Calculated properties

Calculations on CF₂ on Si(100)-(2×1) with each dimer atom capped by a single F (intact molecule, surface coverage 0.85 nm^-2) with r2SCAN+rVV10 (remark: not checked against measurements; at best metastable, as a reacted form is lower in r2SCAN+rVV10) yield an E_ad (negative values indicate attraction to the surface) of -0.38 eV.
Calculations on oxygen hopping between interstitial positions in RhSi [No. 62] (direction of maximum diffusivity [010], in O₂ at 1 bar, extrapolated from infinite dilution, compound phases not considered) with r2SCAN + harmonic transition-state theory (remark: not checked against measurements; rough, as the barrier is comparable to kT) yield a log10 permeability in atoms/(m·s) at 100 °C of 12.3, a log10 permeability in atoms/(m·s) at 400 °C of 14.6 and a log10 permeability in atoms/(m·s) at 800 °C of 15.7.